In single atom on defective free-standing 1H-MoSe2 monolayer with a four-atom vacancy (1 Mo + 3 neighbouring Se) cut from the upper side, adatom site after deposition from below / r²SCAN+rVV10 (remark: this method missed its lab check) / z − z_mid, with z_mid the mid-plane of the sheet -2.91 Å
Bi single atom on defective free-standing 1H-MoS2 monolayer with a four-atom vacancy (1 Mo + 3 neighbouring S) cut from the upper side, adatom site after deposition from below / r²SCAN+rVV10 (remark: this method missed its lab check) / z − z_mid, with z_mid the mid-plane of the sheet -2.26 Å
one Li atom on a free-standing 1H-MoS2 sheet with an O impurity on one S site of the upper surface, saddle-point geometry for through-sheet diffusion / r²SCAN+rVV10 / z − z_mid, with z_mid the mid-plane of the sheet -0.19 Å / Bader charge on the Li atom 0.80 e / Hirshfeld moment on Li 0.03 Bohr magnetons / M_tot 1 Bohr magnetons / minimum Li–O distance 2.04 Å / minimum Li–Mo distance 2.12 Å
one Sb atom on free-standing monolayer 1H-MoTe2 with O in place of one Te of the upper face, where it lands from above / r²SCAN+rVV10 (remark: this method missed its lab check) / z − z_mid, with z_mid the mid-plane of the sheet 4.04 Å
single Na atom on a free-standing 1H-MoS2 sheet one layer thick, with one S vacancy on its upper face, stretched 4% biaxially, adatom site after deposition from below / r²SCAN+rVV10 (remark: this method missed its lab check) / z − z_mid, with z_mid the mid-plane of the sheet -3.47 Å
one Li atom on a free-standing trigonal-prismatic (1H) WS2 monolayer missing two adjacent S atoms from its upper face, saddle-point geometry for through-sheet diffusion / r²SCAN+rVV10 / z − z_mid, with z_mid the mid-plane of the sheet -0.40 Å / Bader charge on the Li atom 0.80 e / Hirshfeld moment on Li 0.03 Bohr magnetons / M_tot 1 Bohr magnetons / minimum Li–S distance 2.10 Å / minimum Li–W distance 2.28 Å
Nb single atom on defective free-standing 1H-WS2 monolayer with a four-atom vacancy (1 W + 3 neighbouring S) cut from the upper side, adsorption from the upper side, relaxed / r²SCAN+rVV10 (remark: this method missed its lab check) / z − z_mid, with z_mid the mid-plane of the sheet 0.33 Å
Cr adatom on a free-standing 1T-HfS2 monolayer containing a single top-layer S vacancy, adatom site after deposition from below / r²SCAN+rVV10 (remark: this method missed its lab check) / z − z_mid, with z_mid the mid-plane of the sheet -2.00 Å
one Mo atom on free-standing monolayer InSe with one Se vacancy in the upper face, where it lands from below / r²SCAN+rVV10 (remark: this method missed its lab check) / z − z_mid, with z_mid the mid-plane of the sheet -4.14 Å
Ir single atom on defective free-standing 1H-WSe2 monolayer with a four-atom vacancy (1 W + 3 neighbouring Se) cut from the upper side, adsorption from the upper side, relaxed / r²SCAN+rVV10 (remark: this method missed its lab check) / z − z_mid, with z_mid the mid-plane of the sheet -0.03 Å
one Cu atom on free-standing monolayer 1H-MoSe2 with a vacancy of one Mo and three of its Se neighbours (cut from the upper face), where it lands from below / r²SCAN+rVV10 (remark: this method missed its lab check) / z − z_mid, with z_mid the mid-plane of the sheet -0.37 Å
single Hf atom on freestanding InSe monolayer with one Se vacancy in the top Se layer, adsorption from the upper side, relaxed / r²SCAN+rVV10 (remark: this method missed its lab check; the atom pulls one of the sheet's from its place) / z − z_mid, with z_mid the mid-plane of the sheet 3.14 Å
one Sc atom on a substrate-free 1H-NbS2 single layer with an isolated S vacancy in the upper atomic plane of S, adsorption from the upper side, relaxed / rev-vdW-DF2 (remark: the same calculation in r2SCAN+rVV10 missed its lab check) / z − z_mid, with z_mid the mid-plane of the sheet 2.63 Å
one Hf atom on a free-standing 1H-WS2 sheet with an O impurity on one S site of the upper surface, adsorption from the upper side, relaxed / r²SCAN+rVV10 (remark: this method missed its lab check) / z − z_mid, with z_mid the mid-plane of the sheet 2.32 Å
Au single atom on defective free-standing 1H-WS2 monolayer with a four-atom vacancy (1 W + 3 neighbouring S) cut from the upper side, at the site with the largest binding energy / r²SCAN+rVV10 / z − z_mid, with z_mid the mid-plane of the sheet -0.25 Å / Bader charge on the Au atom -0.11 e / Hirshfeld moment on Au 0.02 Bohr magnetons / M_tot 1 Bohr magnetons / minimum Au–S distance 2.34 Å / minimum Au–W distance 2.86 Å
Cr adatom on a free-standing 1T-PtS2 monolayer containing a single top-layer S vacancy, adatom site after deposition from below / r²SCAN+rVV10 (remark: this method missed its lab check) / z − z_mid, with z_mid the mid-plane of the sheet -2.31 Å
single Al atom on freestanding GaS monolayer with one S vacancy in the top S layer, saddle-point geometry for through-sheet diffusion / r²SCAN+rVV10 / z − z_mid, with z_mid the mid-plane of the sheet -2.60 Å / Bader charge on the Al atom 2.24 e / Hirshfeld moment on Al 0.08 Bohr magnetons / M_tot 1 Bohr magnetons / minimum Al–S distance 2.13 Å / sheet deformation energy 5.56 eV
Pd adatom on a free-standing 1T-TiS2 monolayer containing a single top-layer S vacancy, adatom site after deposition from below / r²SCAN+rVV10 (remark: this method missed its lab check) / z − z_mid, with z_mid the mid-plane of the sheet -1.74 Å
Sn single atom on defective free-standing 1H-MoS2 monolayer with a four-atom vacancy (1 Mo + 3 neighbouring S) cut from the upper side, adsorption from the upper side, relaxed / r²SCAN+rVV10 (remark: this method missed its lab check) / z − z_mid, with z_mid the mid-plane of the sheet 2.12 Å
one Cr atom on free-standing monolayer 1H-MoTe2 with O in place of one Te of the upper face, where it lands from below / r²SCAN+rVV10 (remark: this method missed its lab check) / z − z_mid, with z_mid the mid-plane of the sheet -3.54 Å
one Al atom on a substrate-free 1H-TaS2 single layer with an isolated S vacancy in the upper atomic plane of S, saddle-point geometry for through-sheet diffusion / rev-vdW-DF2 / z − z_mid, with z_mid the mid-plane of the sheet -1.05 Å / Bader charge on the Al atom 1.95 e / Hirshfeld moment on Al 0.00 Bohr magnetons / M_tot 0 Bohr magnetons / minimum Al–S distance 2.28 Å / minimum Al–Ta distance 2.64 Å
one Ti atom on a free-standing 1H-TaS2 sheet with an O impurity on one S site of the upper surface, adatom site after deposition from below / rev-vdW-DF2 (remark: the same calculation in r2SCAN+rVV10 missed its lab check) / z − z_mid, with z_mid the mid-plane of the sheet -2.27 Å
Cu adatom on a free-standing 1T-ZrS2 monolayer containing a single top-layer S vacancy, adsorption from the upper side, relaxed / r²SCAN+rVV10 (remark: this method missed its lab check) / z − z_mid, with z_mid the mid-plane of the sheet 1.56 Å
Mg single atom on defective free-standing 1H-WSe2 monolayer with a four-atom vacancy (1 W + 3 neighbouring Se) cut from the upper side, adatom site after deposition from below / r²SCAN+rVV10 (remark: this method missed its lab check) / z − z_mid, with z_mid the mid-plane of the sheet -1.17 Å